Relaxed structures from a DFT study of Be on C's site next to Sn on C's site in C (Fd-3m)

They can include metastable forms and reference structures, such as a clean host or a free molecule. Learned potentials proposed many of the starting structures, and made any amorphous part.

A periodic cell (BeC254Sn, charge +1, net moment 1 μB), relaxed in r2SCAN:
256
Lattice="-7.1201 7.1201 7.1201 7.1201 -7.1201 7.1201 7.1201 7.1201 -7.1201" pbc="T T T"
C 6.23 6.227 -6.225
C 7.122 5.338 -5.336
C 5.34 7.119 -5.337
C 6.229 4.449 -4.449
C 4.451 6.23 -4.45
C 4.449 9.789 -4.448
C 7.116 3.56 -3.558
C 5.34 5.338 -3.562
C 3.563 7.123 -3.561
C 5.339 8.9 -3.561
C 2.675 2.672 -2.669
C 4.45 4.444 -2.677
C 7.996 4.455 -2.663
C 2.677 6.234 -2.675
C 6.227 6.23 -2.674
C 4.451 8.01 -2.674
C 2.67 9.789 -2.671
C 9.734 2.692 -2.611
C 3.561 1.779 -1.779
C 7.112 1.781 -1.776
C 1.791 3.567 -1.778
C 5.338 3.554 -1.784
C 3.563 5.329 -1.794
C 7.113 5.341 -1.78
C 5.338 7.114 -1.79
C 3.558 8.897 -1.786
C 1.781 10.677 -1.778
C 10.633 1.779 -1.738
C 8.86 3.567 -1.742
C 2.673 0.89 -0.886
C 6.226 0.892 -0.89
C 9.762 0.889 -0.861
C 0.914 2.684 -0.864
C 4.449 2.668 -0.89
C 7.987 2.671 -0.869
C 2.674 4.448 -0.892
C 6.225 4.441 -0.895
C 0.889 6.234 -0.889
C 4.447 6.206 -0.916
C 2.664 8.001 -0.905
C 6.232 8.005 -0.901
C 4.451 9.787 -0.897
C 0.003 -0.004 0.007
C 3.562 -0.001 0.003
C 7.119 0.008 -0.001
C 10.672 0 0.012
C 1.79 1.781 0.012
C 5.337 1.78 0.002
C 8.883 1.782 0.018
C 0 3.568 0.014
C 3.56 3.556 0
C 7.107 3.556 0.009
C 1.775 5.332 -0.003
C 5.338 5.321 -0.018
C 3.555 7.076 -0.046
C 7.123 7.115 -0.012
C 1.762 8.895 -0.02
C 5.338 8.892 -0.022
C 0.002 10.677 0.003
C 3.568 10.668 0.001
C 4.425 7.944 0.825
C 2.674 -0.894 0.895
C 6.234 -0.876 0.887
C 9.79 -0.889 0.896
C 0.893 0.89 0.895
C 4.449 0.891 0.892
C 8.004 0.894 0.899
C 11.567 0.89 0.898
C -0.89 2.673 0.898
C 2.674 2.669 0.896
C 6.223 2.669 0.896
C 9.785 2.671 0.899
C 0.888 4.448 0.896
C 4.448 4.442 0.886
C 8.008 4.445 0.893
C -0.895 6.236 0.9
C 2.66 6.212 0.88
C 6.229 6.2 0.862
C 0.876 8.004 0.886
C -0.891 9.79 0.892
C 2.659 9.765 0.875
C 0.896 11.565 0.896
C 3.448 8.735 1.644
C 5.345 7.073 1.732
C 3.568 -1.781 1.793
C 10.682 -1.78 1.782
C 7.153 -1.74 1.773
C 1.781 -0.001 1.784
C 5.34 0.006 1.781
C 8.906 0.011 1.783
C -0.001 1.779 1.784
C 3.561 1.78 1.783
C 7.115 1.782 1.786
C 10.679 1.782 1.785
C -1.784 3.56 1.785
C 1.779 3.556 1.782
C 5.336 3.555 1.781
C 8.899 3.559 1.785
C -0.013 5.332 1.784
C 3.554 5.328 1.775
C 7.12 5.327 1.773
C -1.782 7.125 1.787
C 1.74 7.084 1.774
C -0.004 8.899 1.781
C -1.779 10.679 1.782
C 1.788 10.669 1.792
C 6.29 7.938 2.546
C 2.614 7.952 2.649
C 2.658 -2.654 2.696
C 9.795 -2.667 2.67
C 6.276 -2.619 2.662
C 0.882 -0.882 2.674
C 4.451 -0.882 2.674
C 8.026 -0.87 2.672
C -0.892 0.891 2.671
C 2.67 0.891 2.672
C 6.228 0.894 2.673
C 9.793 0.895 2.672
C 0.889 2.668 2.671
C 4.449 2.668 2.672
C 8.009 2.67 2.673
C -0.897 4.445 2.672
C 2.665 4.442 2.67
C 6.23 4.443 2.668
C -2.671 6.231 2.673
C 0.867 6.21 2.67
C 4.445 6.214 2.664
C 8.034 6.205 2.657
C -0.894 8.011 2.673
C -2.67 9.79 2.671
C 0.885 9.788 2.673
Sn 4.714 9.508 2.953
C 7.155 7.081 3.528
C 7.159 -3.517 3.569
C 1.762 -1.76 3.566
C 5.338 -1.757 3.569
C 8.915 -1.765 3.559
C -0.005 0.004 3.559
C 3.558 0.007 3.564
C 7.122 0.009 3.561
C 1.78 1.78 3.559
C 5.339 1.782 3.561
C 8.9 1.782 3.561
C -3.559 3.558 3.561
C -0.005 3.555 3.559
C 3.559 3.556 3.558
C 7.119 3.557 3.562
C -1.783 5.339 3.561
C 1.763 5.323 3.559
C 5.334 5.328 3.555
C -3.559 7.12 3.562
C -0.008 7.117 3.56
C 3.513 7.079 3.562
C -1.781 8.901 3.56
C 1.764 8.899 3.562
C -3.557 10.679 3.557
C 3.448 -3.423 3.726
C 0.888 0.892 4.448
C 8.008 0.893 4.449
C -0.892 2.668 4.447
C 2.673 2.669 4.446
C 6.228 2.67 4.45
C -2.671 4.449 4.45
C 0.884 4.442 4.447
C -0.894 6.231 4.449
C 6.227 6.203 4.446
C -2.671 8.012 4.449
C -0.894 9.788 4.45
C 6.29 -4.325 4.523
C 4.425 -2.604 4.517
C 8.035 -2.643 4.452
C 2.664 -0.874 4.46
C 6.232 -0.878 4.456
C 4.451 0.895 4.451
C 4.447 4.443 4.451
C 8.013 4.446 4.45
C -4.447 6.227 4.45
C 2.642 6.202 4.452
C 4.317 7.948 4.513
C 0.88 8.008 4.453
C 7.123 -1.767 5.346
C 1.778 0.008 5.341
C 5.338 0.01 5.347
C 8.898 0 5.333
C 0.002 1.78 5.332
C 3.563 1.782 5.338
C 7.115 1.782 5.337
C -1.78 3.56 5.335
C 1.786 3.558 5.33
C 5.34 3.558 5.342
C -3.559 5.338 5.342
C -0.001 5.342 5.333
C 3.552 5.329 5.341
C 7.124 5.333 5.345
C -5.335 7.116 5.345
C -1.782 7.124 5.337
C 1.768 7.117 5.344
C 7.155 -5.308 5.38
C 5.345 -3.511 5.388
C 3.555 -1.733 5.385
C 5.313 7.092 5.369
C 4.445 -4.443 6.247
C 2.66 -2.659 6.25
C 0.889 -0.89 6.227
C 2.677 0.896 6.227
C 6.227 0.894 6.231
C 0.906 2.669 6.211
C 4.451 2.671 6.231
C 8.002 2.667 6.223
C -4.446 4.446 6.235
C 2.67 4.445 6.23
C 6.23 4.446 6.234
C -0.886 4.454 6.217
C -6.229 6.228 6.233
C -2.67 6.237 6.224
C 0.884 6.23 6.231
C 6.227 -6.225 6.258
C 6.229 -2.641 6.261
C 4.447 -0.863 6.255
C 4.435 6.209 6.252
C 5.334 -5.334 7.133
C 3.554 -3.554 7.133
C 1.775 -1.776 7.129
C 5.338 -1.762 7.141
C 3.563 0.015 7.132
C 7.113 0.001 7.12
C 1.795 1.781 7.105
C 5.34 1.783 7.123
C 0.033 3.568 7.081
C 3.562 3.559 7.121
C -5.336 5.335 7.126
C 1.786 5.344 7.117
C 5.34 5.332 7.129
C -1.774 5.361 7.1
C 4.448 -2.665 8.019
C 2.674 -0.888 8.013
C 0.915 0.889 7.984
C 4.45 0.898 8.017
C -0.844 2.679 7.959
C 2.675 2.671 8.008
C 4.45 4.446 8.015
C -2.654 4.461 8
C 0.903 4.458 8.003
C -1.615 3.698 8.763
C 3.56 -1.779 8.905
C 1.791 -0.001 8.894
C 0.039 1.772 8.858
C 3.563 1.784 8.902
C 1.788 3.564 8.897
C 2.674 -2.675 9.792
C 2.675 0.89 9.789
C 0.9 2.674 9.787
C 1.79 -1.791 10.68
C 1.789 1.785 10.676
Be -1.178 1.201 11.26
C 0.915 0.893 11.568

A periodic cell (BeC254Sn), relaxed in r2SCAN:
256
Lattice="-7.1201 7.1201 7.1201 7.1201 -7.1201 7.1201 7.1201 7.1201 -7.1201" pbc="T T T"
C 6.216 8.015 -4.445
C 7.946 6.167 -4.329
C 5.327 5.339 -3.553
C 5.329 8.905 -3.555
C 8.893 5.299 -3.515
C 7.078 7.114 -3.515
C 4.445 4.452 -2.673
C 4.442 8.011 -2.666
C 8.01 4.423 -2.644
C 6.202 6.231 -2.644
C 8.9 3.542 -1.763
C 5.343 3.564 -1.788
C 7.115 5.336 -1.768
C 3.555 5.354 -1.79
C 5.321 7.121 -1.763
C 3.555 8.899 -1.78
C 4.459 2.68 -0.909
C 8.014 2.661 -0.885
C 11.565 2.667 -0.887
C 9.791 4.426 -0.865
C 2.671 4.475 -0.913
C 6.229 4.45 -0.887
C 0.891 6.233 -0.889
C 4.44 6.235 -0.885
C 8.006 6.227 -0.88
C 2.666 8.01 -0.889
C 6.205 8.012 -0.865
C 4.446 9.786 -0.887
C 2.679 11.548 -0.912
C 10.677 -0.001 0
C 1.773 1.825 -0.041
C 5.383 1.783 -0.042
C 8.9 1.775 0.004
C 12.448 1.786 -0.001
C 10.675 3.55 0.014
C 3.562 3.604 -0.042
C 7.126 3.561 0.001
C 1.779 5.349 -0.004
C 5.34 5.347 0.001
C 8.899 5.335 0.009
C 0.003 7.122 0.004
C 3.554 7.121 0.004
C 7.115 7.12 0.009
C 1.778 8.898 0
C 5.329 8.896 0.014
C 3.565 10.669 -0.001
C 1.809 12.428 -0.032
C 4.511 0.916 0.827
C 0.826 1.011 0.827
C 2.695 2.732 0.827
C 9.788 -0.889 0.892
C 13.327 -0.887 0.893
C 8.013 0.888 0.891
C 11.563 0.891 0.89
C 6.244 2.675 0.882
C 9.788 2.664 0.897
C 0.886 4.46 0.887
C 4.454 4.465 0.882
C 8.011 4.451 0.893
C -0.89 6.233 0.892
C 2.667 6.234 0.891
C 6.23 6.232 0.893
C 0.89 8.009 0.892
C 4.443 8.009 0.897
C 2.67 9.784 0.89
C 0.892 11.548 0.893
Be 1.238 -0.541 1.239
C 3.687 1.908 1.605
C 10.677 -1.78 1.779
C 5.357 -0.002 1.778
C 8.9 0 1.78
C 12.449 0.005 1.785
C -0.042 1.825 1.774
C 7.124 1.78 1.778
C 10.675 1.779 1.783
C 1.777 3.578 1.778
C 5.359 3.58 1.777
C 8.898 3.559 1.783
C -0.006 5.349 1.78
C 3.559 5.345 1.778
C 7.123 5.344 1.782
C 1.779 7.121 1.78
C 5.338 7.119 1.783
C -0.001 8.898 1.779
C 3.558 8.896 1.783
C 1.784 10.67 1.785
C -0.033 12.428 1.81
Sn 2.43 0.651 2.431
C 4.464 2.685 2.642
C 4.511 -0.953 2.696
C 8.013 -0.89 2.668
C 11.563 -0.89 2.672
C 6.235 0.887 2.667
C 9.787 0.89 2.67
C 0.826 2.732 2.696
C 8.009 2.669 2.67
C 11.562 2.673 2.671
C -0.915 4.475 2.672
C 2.666 4.456 2.667
C 6.237 4.458 2.666
C 9.787 4.45 2.67
C 0.889 6.234 2.668
C 4.448 6.23 2.67
C -0.891 8.01 2.668
C 2.669 8.008 2.67
C 6.229 8.008 2.67
C 0.889 9.784 2.672
C 4.452 9.783 2.671
C -0.914 11.548 2.68
C 2.674 11.557 2.675
C 5.333 1.769 3.549
C 3.548 3.554 3.549
C 5.383 -1.822 3.563
C 8.9 -1.776 3.555
C 7.124 -0.002 3.56
C 10.675 0.003 3.559
C 8.898 1.778 3.558
C -0.043 3.604 3.563
C 7.117 3.558 3.557
C 10.675 3.56 3.559
C 1.777 5.345 3.56
C 5.337 5.338 3.557
C 8.898 5.34 3.558
C -1.791 5.354 3.556
C 0.003 7.121 3.555
C 3.557 7.119 3.558
C 7.119 7.119 3.558
C -1.781 8.899 3.556
C 1.782 8.896 3.559
C 5.339 8.896 3.559
C -0.002 10.669 3.567
C 3.564 10.67 3.565
C 3.687 -0.175 3.689
C 1.604 1.908 3.689
C 8.014 -2.666 4.442
C 9.788 -0.883 4.444
C 8.009 0.889 4.449
C 6.223 2.664 4.445
C 9.787 2.665 4.445
C 4.443 4.444 4.445
C 8.009 4.446 4.446
C -2.674 4.452 4.446
C -0.887 6.235 4.442
C 2.669 6.23 4.449
C 6.225 6.23 4.446
C -2.668 8.011 4.443
C 0.896 8.009 4.444
C 4.444 8.008 4.445
C -0.889 9.786 4.447
C 4.459 -2.689 4.46
C 2.695 -0.953 4.512
C 6.244 -0.898 4.455
C 0.826 0.916 4.512
C 4.464 0.861 4.466
C -0.91 2.68 4.46
C 2.641 2.685 4.466
C 0.881 4.465 4.455
C 2.67 9.783 4.454
C 5.343 -3.568 5.344
C 8.9 -3.543 5.322
C 7.126 -1.78 5.341
C 8.898 0.002 5.339
C 3.548 1.769 5.334
C 7.117 1.777 5.338
C 8.9 3.55 5.33
C -1.789 3.564 5.344
C 5.333 3.554 5.335
C -3.555 5.339 5.329
C -0.001 5.347 5.341
C 3.556 5.338 5.338
C 7.116 5.337 5.335
C -1.764 7.121 5.322
C 1.781 7.119 5.339
C 5.329 7.121 5.33
C -3.556 8.905 5.33
C 0.013 8.896 5.33
C 3.558 8.896 5.341
C 3.562 -1.822 5.385
C 1.777 -0.002 5.359
C 5.359 -0.004 5.36
C -0.043 1.783 5.385
C 1.775 3.58 5.36
C 8.01 -4.424 6.204
C 6.229 -2.667 6.23
C 4.454 -0.898 6.245
C 2.666 0.887 6.236
C 6.238 0.886 6.239
C 0.881 2.675 6.245
C 4.443 2.664 6.224
C 8.009 2.666 6.227
C 6.227 4.448 6.228
C -0.888 4.45 6.23
C 2.665 4.458 6.239
C -2.645 6.231 6.204
C 0.892 6.232 6.231
C 4.445 6.23 6.227
C -4.447 8.015 6.218
C -0.866 8.012 6.207
C 2.669 8.008 6.231
C 6.207 8.02 6.208
C 7.115 -3.549 7.116
C 5.34 -1.78 7.127
C 3.559 -0.002 7.125
C 1.777 1.78 7.125
C 5.337 1.777 7.118
C -0.001 3.561 7.127
C 3.556 3.558 7.119
C 7.116 3.554 7.117
C -1.77 5.336 7.116
C 1.781 5.344 7.125
C 5.333 5.337 7.117
C -3.516 7.114 7.079
C 0.008 7.12 7.116
C 7.087 7.15 7.088
C -4.33 6.167 7.947
C 6.202 -4.424 8.011
C 4.44 -2.666 8.016
C 2.667 -0.89 8.014
C 0.889 0.888 8.014
C 4.448 0.889 8.011
C -0.887 2.661 8.016
C 2.669 2.669 8.011
C 6.225 2.666 8.01
C -2.645 4.423 8.011
C 4.445 4.446 8.01
C 0.892 4.451 8.012
C -0.881 6.227 8.007
C 5.321 -3.543 8.901
C 3.554 -1.776 8.902
C 1.779 0 8.902
C 5.338 0.002 8.9
C 0.003 1.775 8.902
C 3.557 1.778 8.899
C -1.764 3.542 8.901
C 5.329 3.55 8.901
C 1.781 3.559 8.9
C -3.516 5.299 8.894
C 0.008 5.336 8.9
C 0.89 -0.889 9.79
C 4.443 -0.883 9.79
C 2.669 0.89 9.789
C 0.896 2.664 9.79
C 4.444 2.665 9.788
C -0.866 4.426 9.792
C 2.669 4.45 9.788
C 3.558 0.003 10.676
C 1.782 1.779 10.676
C 0.013 3.55 10.676
C 3.558 3.56 10.676
C 2.67 -0.89 11.565
C 0.889 0.891 11.565
C -0.889 2.667 11.566
C 2.67 2.673 11.563
C -0.002 1.786 12.449
C 1.784 0.005 12.451
C 0.892 -0.887 13.328

A periodic cell (BeC254Sn, charge -1, net moment 1 μB), relaxed in r2SCAN:
256
Lattice="-7.1201 7.1201 7.1201 7.1201 -7.1201 7.1201 7.1201 7.1201 -7.1201" pbc="T T T"
C 6.22 8.012 -4.448
C 7.916 6.137 -4.343
C 5.327 5.335 -3.557
C 5.33 8.903 -3.557
C 8.888 5.303 -3.525
C 7.082 7.109 -3.525
C 4.444 4.452 -2.674
C 4.442 8.01 -2.668
C 8.011 4.425 -2.647
C 6.204 6.232 -2.647
C 8.899 3.542 -1.765
C 5.342 3.563 -1.789
C 7.116 5.337 -1.772
C 3.555 5.353 -1.791
C 5.321 7.12 -1.765
C 3.555 8.897 -1.781
C 4.458 2.679 -0.909
C 8.015 2.662 -0.886
C 11.564 2.666 -0.887
C 9.791 4.426 -0.865
C 2.671 4.475 -0.914
C 6.23 4.451 -0.888
C 0.892 6.232 -0.888
C 4.44 6.236 -0.886
C 8.007 6.228 -0.882
C 2.667 8.01 -0.89
C 6.204 8.012 -0.865
C 4.444 9.785 -0.887
C 2.67 11.539 -0.92
C 10.677 -0.001 0
C 1.768 1.815 -0.037
C 5.383 1.781 -0.042
C 8.9 1.775 0.004
C 12.447 1.783 -0.004
C 10.675 3.549 0.013
C 3.56 3.604 -0.042
C 7.127 3.562 -0.001
C 1.78 5.348 -0.004
C 5.34 5.348 -0.001
C 8.9 5.336 0.008
C 0.007 7.122 0.009
C 3.553 7.121 0.004
C 7.115 7.121 0.008
C 1.778 8.898 0
C 5.328 8.896 0.013
C 3.562 10.668 -0.004
C 1.809 12.428 -0.032
C 4.509 0.917 0.83
C 0.796 0.996 0.798
C 2.695 2.73 0.83
C 9.788 -0.887 0.893
C 13.333 -0.89 0.891
C 8.013 0.888 0.891
C 11.565 0.89 0.89
C 6.246 2.677 0.882
C 9.789 2.663 0.897
C 0.887 4.458 0.888
C 4.456 4.467 0.882
C 8.012 4.452 0.893
C -0.89 6.232 0.894
C 2.667 6.234 0.891
C 6.23 6.233 0.893
C 0.892 8.009 0.893
C 4.442 8.01 0.897
C 2.669 9.786 0.89
C 0.889 11.554 0.891
Be 1.385 -0.394 1.386
C 3.72 1.942 1.604
C 10.677 -1.78 1.78
C 5.356 -0.001 1.78
C 8.901 0 1.781
C 12.452 0.001 1.781
C -0.038 1.815 1.769
C 7.125 1.781 1.778
C 10.676 1.777 1.782
C 1.778 3.577 1.78
C 5.37 3.592 1.779
C 8.899 3.559 1.782
C -0.005 5.348 1.781
C 3.56 5.346 1.778
C 7.127 5.348 1.782
C 1.779 7.122 1.781
C 5.337 7.12 1.782
C -0.002 8.898 1.78
C 3.556 8.897 1.782
C 1.779 10.673 1.781
C -0.034 12.428 1.81
Sn 2.519 0.74 2.521
C 4.484 2.705 2.643
C 4.509 -0.95 2.697
C 8.013 -0.89 2.669
C 11.565 -0.891 2.67
C 6.237 0.888 2.669
C 9.788 0.888 2.669
C 0.829 2.73 2.697
C 8.011 2.669 2.669
C 11.562 2.672 2.671
C 9.787 4.45 2.67
C -0.916 4.475 2.673
C 2.667 4.458 2.669
C 6.245 4.466 2.666
C 0.889 6.234 2.669
C 4.448 6.232 2.669
C -0.891 8.01 2.668
C 2.667 8.009 2.669
C 6.229 8.008 2.67
C 0.888 9.786 2.67
C 4.451 9.783 2.671
C -0.922 11.539 2.672
C 2.671 11.561 2.673
C 5.383 -1.822 3.562
C 8.9 -1.777 3.555
C 7.125 -0.003 3.561
C 10.676 0.002 3.558
C 5.343 1.774 3.555
C 8.9 1.775 3.556
C -0.043 3.604 3.562
C 3.553 3.564 3.555
C 7.121 3.561 3.558
C 10.675 3.558 3.558
C 1.776 5.346 3.561
C 5.34 5.342 3.558
C 8.898 5.34 3.559
C -1.792 5.353 3.556
C 0.002 7.121 3.555
C 3.554 7.121 3.556
C 7.118 7.12 3.559
C -1.783 8.897 3.557
C 1.781 8.897 3.558
C 5.337 8.896 3.558
C -0.006 10.668 3.563
C 3.561 10.671 3.563
C 3.72 -0.177 3.722
C 1.602 1.942 3.722
C 8.015 -2.667 4.442
C 9.789 -0.884 4.444
C 8.011 0.889 4.449
C 6.228 2.667 4.448
C 9.786 2.661 4.442
C 4.446 4.449 4.448
C 8.009 4.446 4.446
C -2.676 4.452 4.446
C -0.888 6.236 4.442
C 2.668 6.232 4.449
C 6.225 6.23 4.446
C -2.669 8.01 4.444
C 0.895 8.01 4.444
C 4.44 8.007 4.442
C -0.889 9.785 4.446
C 4.458 -2.69 4.459
C 2.695 -0.95 4.511
C 6.246 -0.899 4.457
C 0.829 0.917 4.511
C 4.484 0.862 4.486
C -0.911 2.679 4.459
C 2.641 2.705 4.486
C 0.88 4.467 4.457
C 2.669 9.783 4.452
C 5.342 -3.569 5.344
C 8.899 -3.545 5.323
C 7.127 -1.781 5.342
C 8.899 0.002 5.339
C 3.553 1.774 5.345
C 7.121 1.777 5.341
C 8.901 3.544 5.324
C -1.79 3.563 5.344
C 5.336 3.557 5.338
C -3.559 5.335 5.329
C -0.002 5.348 5.342
C 3.556 5.342 5.341
C 7.118 5.339 5.336
C -1.766 7.12 5.323
C 1.78 7.12 5.339
C 5.323 7.122 5.324
C -3.559 8.903 5.332
C 0.012 8.896 5.33
C 3.556 8.896 5.339
C 3.56 -1.822 5.385
C 1.778 -0.001 5.358
C 5.37 -0.001 5.372
C -0.043 1.781 5.385
C 1.778 3.592 5.372
C 8.011 -4.428 6.205
C 6.23 -2.669 6.231
C 4.456 -0.899 6.248
C 2.667 0.888 6.238
C 6.245 0.886 6.246
C 0.88 2.677 6.248
C 4.446 2.667 6.23
C 8.009 2.666 6.226
C 6.228 4.449 6.229
C -0.89 4.451 6.231
C 2.664 4.466 6.246
C -2.649 6.232 6.205
C 0.891 6.233 6.232
C 4.444 6.23 6.226
C -4.449 8.012 6.222
C -0.866 8.012 6.206
C 2.669 8.008 6.23
C 6.198 8.012 6.2
C 7.116 -3.552 7.117
C 5.34 -1.781 7.129
C 3.56 -0.003 7.127
C 1.776 1.781 7.127
C 5.34 1.777 7.123
C -0.002 3.562 7.129
C 3.556 3.561 7.123
C 7.118 3.555 7.119
C -1.773 5.337 7.117
C 1.781 5.348 7.129
C 5.334 5.339 7.119
C -3.527 7.109 7.083
C 0.006 7.121 7.116
C 7.086 7.15 7.088
C -4.345 6.137 7.918
C 6.204 -4.428 8.013
C 4.44 -2.667 8.016
C 2.667 -0.89 8.014
C 0.889 0.888 8.014
C 4.448 0.889 8.012
C -0.888 2.662 8.016
C 2.668 2.669 8.012
C 6.225 2.666 8.011
C -2.649 4.425 8.013
C 4.444 4.446 8.011
C 0.891 4.452 8.014
C -0.883 6.228 8.008
C 5.321 -3.545 8.9
C 3.553 -1.777 8.902
C 1.779 0 8.902
C 5.337 0.002 8.901
C 0.002 1.775 8.902
C 3.554 1.775 8.901
C -1.766 3.542 8.9
C 5.323 3.544 8.903
C 1.78 3.559 8.901
C -3.527 5.303 8.889
C 0.006 5.336 8.901
C 0.892 -0.887 9.79
C 4.442 -0.884 9.79
C 2.667 0.888 9.79
C 0.895 2.663 9.79
C 4.44 2.661 9.787
C -0.866 4.426 9.793
C 2.669 4.45 9.788
C 3.556 0.002 10.677
C 1.781 1.777 10.677
C 0.012 3.549 10.676
C 3.556 3.558 10.677
C 2.669 -0.891 11.566
C 0.888 0.89 11.566
C -0.889 2.666 11.566
C 2.669 2.672 11.564
C -0.006 1.783 12.449
C 1.779 0.001 12.454
C 0.889 -0.89 13.334
